Formula & Case & Functional & Remark & Isotropic Al-27 hyperfine coupling constant of the atom with the largest spin density, charge state +1 [MHz] \\
\hline
near-interfacial O vacancy in the am-Al2O3/ZnO(11-20) heterostructure & 0.8 Å from interface 2 in a-Al2O3, coordinated by 2 Al and 1 Zn & HSE06 & one site in one model; this method missed its lab check & 576.2 \\